First-principles data

When Ti$_3$Nb (Pmmn) is calculated with r2SCAN, the interband ε2 (3 eV) is 21 and the interband ε2 (5 eV) is 8.7.
We ran r2SCAN on Y$_2$ScPd$_9$ (P4/mmm) and found that its interband ε2 (3 eV) is 18 and its interband ε2 (5 eV) is 8.7.
We ran r2SCAN on Ti$_2$VB$_2$ (Immm) and found that its interband ε2 (3 eV) is 17 and its interband ε2 (5 eV) is 12.
We ran r2SCAN+U on Ra2AmWO6 (Fm-3m) and found that its interband ε2 (0.5 eV) is 23, its interband ε2 (0.75 eV) is 11, its interband ε2 (1 eV) is 10, its interband ε2 (1.25 eV) is 8.6, its interband ε2 (1.5 eV) is 3.7 and its interband ε2 (2 eV) is 0.00.
We ran r2SCAN on V$_2$MoRh$_9$ (R3m) and found that its interband ε2 (0.5 eV) is 73, its interband ε2 (0.75 eV) is 63, its interband ε2 (1 eV) is 55, its interband ε2 (1.25 eV) is 59, its interband ε2 (1.5 eV) is 67 and its interband ε2 (2 eV) is 64.
We ran r2SCAN+U on tetragonal SrCrO3 (P4/mmm) and found that its interband ε2 (0.5 eV) is 0.13, its interband ε2 (0.75 eV) is 2.0, its interband ε2 (1 eV) is 1.1, its interband ε2 (1.25 eV) is 0.99, its interband ε2 (1.5 eV) is 3.8 and its interband ε2 (2 eV) is 1.6.
When YMgNi (Pmma) is calculated with r2SCAN, the interband ε2 (3 eV) is 10 and the interband ε2 (5 eV) is 3.9.
We ran r2SCAN on Ca$_5$GeSi$_2$ (I4/mcm) and found that its interband ε2 (3 eV) is 13 and its interband ε2 (5 eV) is 5.3.
We ran r2SCAN on Ca$_2$Pt$_2$Ge (Fdd2) and found that its interband ε2 (0.5 eV) is 59, its interband ε2 (0.75 eV) is 40, its interband ε2 (1 eV) is 36, its interband ε2 (1.25 eV) is 25, its interband ε2 (1.5 eV) is 19 and its interband ε2 (2 eV) is 13.
When Hg$_3$PF$_6$ (P-31m) is calculated with r2SCAN, the interband ε2 (3 eV) is 0.24 and the interband ε2 (5 eV) is 0.34.
We ran r2SCAN+rVV10 on Y$_4$TeS$_2$ (R-3m) and found that its interband ε2 (0.5 eV) is 57, its interband ε2 (0.75 eV) is 47, its interband ε2 (1 eV) is 35, its interband ε2 (1.25 eV) is 20, its interband ε2 (1.5 eV) is 13 and its interband ε2 (2 eV) is 12.
When PdAu$_4$Zn$_5$ (P4/mmm) is calculated with r2SCAN, the interband ε2 (3 eV) is 8.6 and the interband ε2 (5 eV) is 4.3.